Simulation summary

rubidium chromium hydride (Rb₃CrH₆) (Fm3̄m, #225), (110) facet, 9.3 Å thin film / PBEsol+DMFT / computed band gap: 2.0 eV
vanadium molybdenum chromium nitride (VMo₂CrN₄) (P3m1, #156) / GAM / computed band gap: 0.0 eV